Cr3Si4 [I4/mmm] by r²SCAN → E_f -0.19 eV/atom
Pt2Ni3Al5(101) [P4/mmm, tetragonal], film thickness 5.8 Å by HSE06 → calculated VBM–CBM gap 0.00 eV
ScAuSn, (10-10)-oriented film, thickness t ≈ 8 Å (ordered-cell indices), Cu substitution at the outermost Au sites by GGA-PBEsol → E_vac − E_F 4.44 eV
CaTiGeO5 [C2/c, monoclinic], vanadium-on-Ti substitution, substituted fraction x = 1/4 by DD-r2SCANH → calculated HOMO-LUMO energy gap ΔE_HL 4.336 eV, M_tot per cell 1 μ_B, largest single-site spin moment (m_max) 0.863 μ_B
Fe2Co3(10-11) [R-3m, rhombohedral], film thickness 8.5 Å by PET-OMat-S (machine-learned potential) (remark: not the ground state) → surface energy σ 2.49 J m⁻²
SrAg5Se4 [Immm], neutral Se vacancy (6-fold site), 30-atom cell, from the pure elements by GGA-PBEsol → defect formation enthalpy ΔH_f 1.86 eV
Mn3Co [P4/mmm, tetragonal] by vdW-DF-C09 (remark: doubtful) → magnetic moment per atom 1.42 Bohr magnetons per atom
4H-NbSe2 by MS-B86bl → DOS within ~0.4 eV of E_F 0.720 states/eV per atom
Sb3AsS6 [P2_1/m, monoclinic] by rVV10 → mean interlayer distance 11.21 Å
CsB2TaO6 [Pmn21] by LDA → calculated max. energy gap near E_F 3.403 eV, calculated HOMO-LUMO energy gap ΔE_HL 3.403 eV
Nb2AlC MAX phase [P63/mmc], Ca substituting for Nb, 1 in 16 by HSE06 → energy of substitution 2.58 eV
La2Sn2O7 pyrochlore, Ba-on-La substitution, substituted fraction x = 1/8 by optB88-vdW (remark: doubtful: the moment doesn't fit the electron count, so bands are partly filled on this k-mesh) → M_tot per cell 0.758 μ_B, largest single-site spin moment (m_max) 0.082 μ_B
Fe6Co2Pd3Ni [P4mm, tetragonal] by GGA-PBEsol → stiffness matrix element C13 174.9 GPa, stiffness matrix element C33 282.2 GPa, stiffness matrix element C44 122.8 GPa, largest single-site spin moment (m_max) 2.969 μ_B, Hill-averaged Poisson ratio 0.310
PtPd3 [P-6m2], (11-20) surface, 5.5 Å film by SevenNet-0 (machine-learned potential) → surface energy σ 1.53 J m⁻²
Sc3SeS2(100) [Immm, orthorhombic], film thickness 3.7 Å by r²SCAN → DOS within ~0.2 eV of E_F 0.591 states/eV per atom
In5Al2Sb7 [Cm, monoclinic], Cd-on-In substitution (site 1 of 5), substituted fraction x = 1/15 by r2SCAN+D3(BJ) → calculated max. energy gap near E_F 0.431 eV, calculated HOMO-LUMO energy gap ΔE_HL 0.000 eV
Nb4W3 [R-3m, rhombohedral], Mo-on-Nb substitution (next to 5 Nb and 3 W), substituted fraction x = 1/16 by GGA-PBEsol → DOS within ~0.4 eV of E_F 0.755 states/eV per atom
Cu7GaAl4 [P-1], (001) surface, 6.3 Å film by GGA-PBEsol → surface energy σ 1.21 J m⁻²
cubic double perovskite Cs2KInCl6(110), film thickness 7.7 Å by HSE06 → mean nearest-neighbor separation 2.766 Å, height difference between the highest and lowest nuclei in the film 6.750 Å, closest atom–atom distance 2.452 Å
Sn2Ge3SiN8 [Imm2, orthorhombic], C-on-Ge substitution (4-fold site), substituted fraction x = 1/6 by r²SCAN → calculated max. energy gap near E_F 0.484 eV, calculated HOMO-LUMO energy gap ΔE_HL 0.484 eV
Nb3Co [Pm-3n, cubic] by WC → DOS within ~0.4 eV of E_F 1.043 states/eV per atom
Ti3AgTe6 [R-3, rhombohedral] by GAM → DOS within ~0.2 eV of E_F 0.621 states/eV per atom
YTaSe4 [C2/c] by r2SCAN-L (remark: doubtful: it includes the strain energy of another functional's geometry) → E_f -1.24 eV/atom
ilmenite-type CuVO3 [R-3, rhombohedral], Sb-on-Cu substitution, substituted fraction x = 1/8 by MS0 → M_tot per cell 2 μ_B, largest single-site spin moment (m_max) 1.251 μ_B
GeSi5 [P-6m2, hexagonal] by HSE06 → calculated max. energy gap near E_F 0.990 eV, calculated HOMO-LUMO energy gap ΔE_HL 0.990 eV
Fe8Al7Pt [Cmmm, orthorhombic], pair in the middle configuration by GGA-PBEsol → DOS within ~0.4 eV of E_F 1.214 states/eV per atom, near-E_F spin polarization -37.86 %, M_tot per cell 7.893 μ_B, largest single-site spin moment (m_max) 0.955 μ_B
Pt5SSe4Te5 [P3m1, trigonal], neutral Te vacancy (site 4 of 5), 45 atoms/cell by rVV10 → DOS within ~0.4 eV of E_F 0.397 states/eV per atom
Pd2Cu7AlSn2 [Imm2, orthorhombic] by HSE06 (remark: doubtful: it includes the strain energy of another functional's geometry) → E_f -0.26 eV/atom
Cd4HgZnSe6 [P3m1, trigonal], Cu-on-Cd substitution (site 3 of 4), substituted fraction x = 1/16 by LDA (remark: doubtful) → M_tot per cell 0.470 μ_B, largest single-site spin moment (m_max) 0.123 μ_B
Au3In2Bi2(001) [C2/m, monoclinic], film thickness 5.7 Å by SG4 → calculated VBM–CBM gap 0.00 eV
Fe5Co7 [P3m1, trigonal], Mn-on-Co substitution (site 7 of 7), with 4.76% manganese by BEEF-vdW → DOS within ~0.4 eV of E_F 1.208 states/eV per atom, near-E_F spin polarization -55.29 %, M_tot per cell 74 μ_B, largest single-site spin moment (m_max) 3.101 μ_B
Pt3B2 [R-3c, rhombohedral] by AM05 → DOS within ~0.4 eV of E_F 0.155 states/eV per atom